Zn$_{2}$(PO$_{4}$)(OH) (P$\bar{1}$) / hybrid DFT (HSE06) / calculated smallest direct gap 5.46 eV / calculated band-gap energy (incl. SOC) 5.38 eV
HgMnF$_{2}$ (R$\bar{3}$m) / r²SCAN+U+rVV10 / λ at the reflectance dip 440 nm / reflectivity at the dip 32 %
Fr2NaInSb2 (Ibam), 121Sb Mössbauer spectrum / r²SCAN+rVV10 / chemical isomer shift of antimony with respect to InSb 0.40 mm/s / Sb quadrupole interaction eQV_zz 9.46 mm/s / EFG V$_{zz}$ (Sb) -21.6 ×10²¹ V/m² / asymmetry parameter of the electric field gradient at Sb 0.09
ZnGaAl3 (P21/m) / DFT (r2SCAN) (remark: elastically unstable) / ρ 4.38 g/cm3
CaMn$_{2}$F$_{6}$ (P4$_{2}$/mnm) / r²SCAN+U / ∂E$_{g}$/∂p -24.9 meV/GPa / calculated change in band gap per unit volumetric strain 2.11 eV / logarithmic derivative of the magnetic moment with respect to volume 0.06 / inverse volume compressibility 84.9 GPa
Hf$_{4}$FeRu$_{3}$ (Pmmm) / DFT (r2SCAN) / volume per atom 16.6 Å3/atom
Mg$_{3}$Pt$_{2}$Ag (Cmmm) / DFT (r2SCAN) / average partial charge on magnesium by Bader partitioning 1.61 e / average partial charge on platinum by Bader partitioning -1.97 e / average partial charge on silver by Bader partitioning -0.89 e
Ta$_{5}$Ru$_{6}$Zn (Cmmm) / DFT (r2SCAN) / average interband contribution to Im(ε) in the 800–2500 nm range 31
Cs$_{3}$Ir$_{2}$O$_{6}$ (R$\bar{3}$) / DFT (r2SCAN) / effective hole mass along the crystallographic c axis 0.62 m_e
La$_{2}$Pd$_{4}$InGa$_{3}$ (P$\bar{4}$m2) / DFT (r2SCAN) / density of states at the Fermi level 0.64 per eV per atom
C$_{10}$H$_{12}$Cl$_{2}$CuN$_{4}$O$_{2}$ (P$\bar{1}$) / hybrid DFT (HSE06) / largest sphere-integrated Cu moment magnitude 0.68 μ_B
V$_{3}$Ru$_{2}$ (P4/mmm) / DFT (r2SCAN) (remark: metallic, and in good metals electrons carry most of the heat) / ratio of bulk to shear moduli (K/G) 2.52 / v$_{l}$ 6.53 km/s / transverse sound velocity 3.32 km/s / mean sound velocity v$_{m}$ 3.72 km/s / Debye temperature 468 K / lower limit of lattice thermal conductivity 1.3 W/(m·K)
TlGdSiSe$_{4}$ (P2$_{1}$) / r²SCAN+rVV10 / calculated band gap 2.28 eV
Pd$_{2}$Pt$_{4}$Bi (C2/m) / DFT (r2SCAN) / density of states at the Fermi level with spin-orbit coupling 0.81 per eV per atom
HgTl2S (R3m) / r²SCAN+rVV10 / volume per atom 29.6 Å3/atom
C9H8O4S (P-1) / r²SCAN+rVV10 shifted to the HSE06 gap / n(0) 1.81 / high-frequency dielectric constant 3.28 / index of refraction n for 589 nm light 1.87 / long-wavelength Δn 0.377 / birefringence at a wavelength of 589 nm 0.442 / Abbe's number 16